CuAl4MnSe8 (R3m) by HSE06 → near-Fermi-level density of states (DOS, window half-width ≈ 0.4 eV) 0.129 states/eV per atom, degree of spin polarisation around E_F 99.03 %, largest local magnetic moment (spin contribution) 4.285 Bohr magnetons
ZnTi2O4 (Fd-3m) by PBEsol → near-Fermi-level density of states (DOS, window half-width ≈ 0.4 eV) 0.549 states/eV per atom
Ga3Al5N7P (P3m1), +2.25% shear strain between [1-100] and [0001] by TM → near-Fermi-level density of states (DOS, window half-width ≈ 0.4 eV) 0.062 states/eV per atom
LuCu6N8 (Fm-3m), on the lattice of LuCu6O8 by HSE06 → near-Fermi-level density of states (DOS, window half-width ≈ 0.4 eV) 0.167 states/eV per atom, degree of spin polarisation around E_F -80.40 %, largest local magnetic moment (spin contribution) 0.477 Bohr magnetons
Ni2Fe2Co2Pd (Cm), R3m order with 25% unlike pairs by HSEsol (remark: doubtful: the cells may be in different spin or electronic states, so their differences needn't come from the stated change) → near-Fermi-level density of states (DOS, window half-width ≈ 0.4 eV) 0.411 states/eV per atom, degree of spin polarisation around E_F -47.18 %, largest local magnetic moment (spin contribution) 3.225 Bohr magnetons
CH4Bi2O (P-421m), at 3 GPa by HISS → near-Fermi-level density of states (DOS, window half-width ≈ 0.4 eV) 0.146 states/eV per atom
CuAuLi8 (I41/a) by HSE12s → near-Fermi-level density of states (DOS, window half-width ≈ 0.4 eV) 0.335 states/eV per atom
CaCdCu4O6 (Pmm2), +0.5% biaxial strain in the (001) plane by revTPSS → near-Fermi-level density of states (DOS, window half-width ≈ 0.4 eV) 0.294 states/eV per atom
Pt5Se9Te (Cm), -3.6% uniaxial strain along [001], other dimensions held by r2SCAN+D3(BJ) → near-Fermi-level density of states (DOS, window half-width ≈ 0.4 eV) 0.251 states/eV per atom, strain energy 11.99 meV per atom, uniaxial tensile stress (negative in compression) -5.042 GPa
Mn6Fe3Co2Ni (Cm), Cm order with 67% unlike pairs by HSE06 → near-Fermi-level density of states (DOS, window half-width ≈ 0.4 eV) 0.802 states/eV per atom
Rh4Ni3PtGe4 (P-43m) by HSE06 → near-Fermi-level density of states (DOS, window half-width ≈ 0.4 eV) 0.348 states/eV per atom
MnNi5Ga6 (Immm) by PBEsol (remark: not the ground state) → near-Fermi-level density of states (DOS, window half-width ≈ 0.4 eV) 0.553 states/eV per atom, degree of spin polarisation around E_F -3.25 %, largest local magnetic moment (spin contribution) 1.780 Bohr magnetons